DFT results

[r²SCAN with semicore states] non-crystalline Ga-Zn oxide of metal composition Ga:Zn = 1:2, Zn atom (bonded to 4 O at 1.87 to 2.07 Å), defect-free, quenched sample 7 (remark: such values missed their lab check; a learned potential made the glass; the sign means little, as η is near 1): C_Q (e²qQ/h) of ⁶⁷Zn = 20.3 MHz
[DFT (r2SCAN)] non-crystalline Ga-Zn oxide of metal composition Ga:Zn = 1:5, Zn atom (with a share of the trapped electrons; neighbours O at 1.97, 2.02 and 2.02 Å; nearest metal Zn at 2.32 Å; 2.17 Å from the defect) at an O vacancy holding one H (charge -1; as H on metal; the missing O was bonded to 5 Zn; nearest metals Zn at 2.0 Å, Zn at 2.0 Å, Zn at 2.2 Å, Zn at 2.4 Å and Zn at 2.5 Å) (remark: such values missed their lab check; a learned potential made the glass; it may ionize in a larger cell; metals trap two of the electrons, and in HSE06 such forms are almost never as stable as charge +1): C_Q (e²qQ/h) of ⁶⁷Zn = -10.7 MHz, EFG asymmetry parameter η = 0.75
[HSE06 on r²SCAN geometries] amorphous InGaZnO_x (In/Ga/Zn molar ratio 1/3/6), Zn atom (neighbours O at 1.84, 1.85 and 1.96 Å; nearest metal Zn at 2.96 Å; 2.01 Å from the defect) at an O vacancy (charge +2; the missing O was bonded to 1 Ga and 3 Zn; nearest metals Zn at 2.0 Å, Zn at 2.0 Å, Ga at 2.2 Å, Zn at 2.8 Å and Ga at 3.0 Å) (remark: such values missed their lab check; a learned potential made the glass; includes a lasting rearrangement of the glass): C_Q (e²qQ/h) of ⁶⁷Zn = 55.2 MHz, EFG asymmetry parameter η = 0.56
[DFT (r2SCAN)] non-crystalline Ga-Zn oxide of metal composition Ga:Zn = 2:1, Zn atom (bonded to 4 O; 3.00 Å from the defect) at interstitial H (charge -1; as H on metal; nearest metals Ga at 1.6 Å, Ga at 2.7 Å, Zn at 3.0 Å, Zn at 3.0 Å and Ga at 3.1 Å) (remark: such values missed their lab check; a learned potential made the glass; usually not the lowest form at this charge): C_Q (e²qQ/h) of ⁶⁷Zn = 13.1 MHz, EFG asymmetry parameter η = 0.55
[LAK on r²SCAN geometries] non-crystalline In-Zn oxide of metal composition In:Zn = 1:1, Zn atom (bonded to 4 O; 3.74 Å from the defect) at an O vacancy holding one H (charge -1; as H on metal; the missing O was bonded to 1 In and 2 Zn; nearest metals Zn at 1.7 Å, Zn at 1.9 Å, In at 2.1 Å, Zn at 3.3 Å and Zn at 3.5 Å) (remark: such values missed their lab check; a learned potential made the glass; it may ionize in a larger cell; metals trap two of the electrons, and in HSE06 such forms are almost never as stable as charge +1): C_Q (e²qQ/h) of ⁶⁷Zn = 26.6 MHz
[LAK on r²SCAN geometries] amorphous In-Ga-Zn oxide (In:Ga:Zn = 1:2:1), Zn atom (bonded to 4 O and 1 H; to 4 O without the defect; 2.20 Å from the defect) at an O vacancy holding two H (charge 0; as two H on metals; the missing O was bonded to 2 Ga and 1 Zn; nearest metals Ga at 1.7 Å, Zn at 2.6 Å, Ga at 2.6 Å, Ga at 3.1 Å and Ga at 3.1 Å) (remark: such values missed their lab check; a learned potential made the glass; includes a lasting rearrangement of the glass; the sign means little, as η is near 1): C_Q (e²qQ/h) of ⁶⁷Zn = -34.0 MHz
[r²SCAN with semicore states] amorphous InGaZnO_x (In/Ga/Zn molar ratio 1/1/4), Zn atom (bonded to 4 O at 1.93 to 2.04 Å), defect-free, quenched sample 5 (remark: such values missed their lab check; a learned potential made the glass): C_Q (e²qQ/h) of ⁶⁷Zn = 20.1 MHz
[DFT (r2SCAN)] amorphous Ga-Zn oxide (Ga:Zn = 1:1), Zn atom (bonded to 4 O; 3.11 Å from the defect) at interstitial H (charge -1; as H on metal; nearest metals Ga at 1.6 Å, Zn at 2.2 Å, Ga at 2.5 Å, Zn at 2.9 Å and Zn at 3.0 Å) (remark: such values missed their lab check; a learned potential made the glass; usually not the lowest form at this charge): C_Q (e²qQ/h) of ⁶⁷Zn = 18.4 MHz, EFG asymmetry parameter η = 0.55
[DFT (r2SCAN)] amorphous InGaZnO_x (In/Ga/Zn molar ratio 2/3/1), Zn atom (with a share of the trapped electrons; neighbours O at 1.97, 2.00 and 2.10 Å; nearest metal In at 2.54 Å; 1.42 Å from the defect) at an O vacancy (charge 0; the missing O was bonded to 2 In, 1 Ga and 1 Zn; nearest metals Zn at 1.4 Å, In at 1.8 Å, In at 2.3 Å, Ga at 2.7 Å and Ga at 3.8 Å) (remark: such values missed their lab check; a learned potential made the glass; the sign means little, as η is near 1): C_Q (e²qQ/h) of ⁶⁷Zn = -17.3 MHz, EFG asymmetry parameter η = 0.97
[HSE06 on r²SCAN geometries] amorphous Ga-Zn oxide (Ga:Zn = 5:1), Zn atom (neighbours O at 1.88, 1.91 and 2.03 Å; nearest metal Ga at 3.14 Å; 2.59 Å from the defect) at an O vacancy (charge +2; the missing O was bonded to 2 Ga and 1 Zn; nearest metals Ga at 2.1 Å, Ga at 2.5 Å, Zn at 2.6 Å, Ga at 2.9 Å and Ga at 3.3 Å) (remark: such values missed their lab check; a learned potential made the glass; includes a lasting rearrangement of the glass): C_Q (e²qQ/h) of ⁶⁷Zn = 42.9 MHz, EFG asymmetry parameter η = 0.73
[r²SCAN with semicore states] non-crystalline In-Zn oxide of metal composition In:Zn = 1:5, Zn atom (bonded to 4 O at 1.96 to 2.06 Å) (the lower in coupling of 2 such), defect-free, quenched sample 4 (remark: such values missed their lab check; a learned potential made the glass): C_Q (e²qQ/h) of ⁶⁷Zn = 35.5 MHz
[DFT (r2SCAN)] non-crystalline In-Zn oxide of metal composition In:Zn = 1:2, Zn atom (bonded to 4 O and 1 H; to 4 O without the defect; 1.81 Å from the defect) at interstitial H (charge -1; as H on metal; nearest metals Zn at 1.7 Å, Zn at 1.8 Å, In at 2.9 Å, Zn at 3.0 Å and Zn at 3.2 Å) (remark: such values missed their lab check; a learned potential made the glass; usually not the lowest form at this charge): C_Q (e²qQ/h) of ⁶⁷Zn = -15.8 MHz, EFG asymmetry parameter η = 0.51